Simulation summary

monoclinic ZrO2 in P21/c, La on Zr's site next to Y on Zr's site, in its lowest form at each charge by r2SCAN (remark: the pair may not be bound; not checked against measurements) -> relaxation volume of the defect with charge -2, electron chemical potential at the VBM 21.7 Å^3, relaxation volume (charge state -2, electron reservoir at the CBM) 21.5 Å^3, formation energy shift per percent of tensile biaxial (001) strain, q = -2, at E_F = E_V -391 meV/%, ∂E_form/∂ε for [100] uniaxial loading with free lateral relaxation, tensile strain positive, charge -2, Fermi energy at the VBM -172 meV/%
baddeleyite-type HfO2, Ba-C pair (Ba_Hf–C_O), in its lowest form at each charge by HSE06 (remark: not checked against measurements) -> relaxation volume of the defect with charge +2, electron chemical potential at the VBM 18.1 Å^3, relaxation volume (charge state +2, electron reservoir at the CBM) 18.2 Å^3, formation energy shift per percent of tensile biaxial (001) strain, q = +2, at E_F = E_V -237 meV/%, ∂E_form/∂ε for [100] uniaxial loading with free lateral relaxation, tensile strain positive, charge +2, Fermi energy at the VBM -35 meV/%
HfZrO4 in Pc, C-Ga pair (C_O–Ga_Hf), an ordered alloy, in its lowest form at each charge by r2SCAN (remark: not checked against measurements) -> relaxation volume of the defect with charge +3, electron chemical potential at the VBM 7.8 Å^3, relaxation volume (charge state +3, electron reservoir at the CBM) 14.1 Å^3, formation energy shift per percent of tensile biaxial (001) strain, q = +3, at E_F = E_V -243 meV/%, ∂E_form/∂ε for [100] uniaxial loading with free lateral relaxation, tensile strain positive, charge +3, Fermi energy at the VBM -197 meV/%
4H-SiC in P6_3mc, Mg-Si pair (Mg_Si–Si_C), in its lowest form at each charge by HSE06 (remark: not checked against measurements) -> relaxation volume in charge state 0 17.8 Å^3, formation energy sensitivity to equibiaxial tensile strain in the (001) plane for the defect with charge 0, ∂E_form/∂ε -720 meV/%, formation energy change per unit tensile strain under [100] uniaxial stress, defect charge 0 -285 meV/%
cubic Sc2O3, Mg-H pair (Mg_Sc–H_i), in its lowest form at each charge by r2SCAN (remark: the pair may not be bound; not checked against measurements) -> relaxation volume of the defect with charge -2, electron chemical potential at the VBM 3.0 Å^3, relaxation volume (charge state -2, electron reservoir at the CBM) 0.3 Å^3, biaxial strain coefficient of the defect formation energy ((001) plane, tensile positive), lowest value over all orientations, charge state -2, Fermi energy at the valence-band edge -44 meV/%, biaxial strain coefficient of the defect formation energy ((001) plane, tensile positive), highest value over all orientations, charge state -2, Fermi energy at the valence-band edge -31 meV/%, dE_f/dε for uniaxial stress ∥ [110] (ε > 0 in tension, q = -2, E_F = E_VBM, min. over orientations) -28 meV/%, formation energy change per unit tensile strain under [110] uniaxial stress, highest value over orientations, q = -2, E_F at the valence band maximum 4 meV/%
AlN, Mg-Zr pair (Mg_Al–Zr_Al), in its lowest form at each charge by HSE06 (remark: not checked against measurements) -> relaxation volume in charge state 0 12.5 Å^3, formation energy sensitivity to equibiaxial tensile strain in the (001) plane for the defect with charge 0, ∂E_form/∂ε -348 meV/%, lowest slope of formation energy vs. tensile strain among defect orientations, uniaxial stress along [100], charge 0 -132 meV/%, highest slope of formation energy vs. tensile strain among defect orientations, uniaxial stress along [100], charge 0 -119 meV/%
β-Ga2O3 in C2/m, S-vacancy pair (S_O–V_O), in its lowest form at each charge by HSE06 (remark: not checked against measurements) -> relaxation volume of the defect with charge +2, electron chemical potential at the VBM 15.5 Å^3, relaxation volume (charge state +2, electron reservoir at the CBM) 30.4 Å^3, formation energy shift per percent of tensile biaxial (001) strain, q = +2, at E_F = E_V -160 meV/%, ∂E_form/∂ε for [100] uniaxial loading with free lateral relaxation, tensile strain positive, charge +2, Fermi energy at the VBM 14 meV/%
alpha-Al2O3 in R-3c, vanadium at the Al position, in its lowest form at each charge by r2SCAN (remark: not checked against measurements) -> relaxation volume in charge state 0 4.4 Å^3